{"formula": "Ru", "sg": "P63/mmc", "case": "Ti-B pair (Ti on Ru's site and interstitial B), 96-site supercell, 3.31 Å apart, sharing 3 host neighbours, B beside 6 Ru", "xc": "RPBE on rescaled r²SCAN geometries", "remark": "not checked against measurements", "binding energy Eb (positive values indicate an attractive interaction) [eV]": 0.119}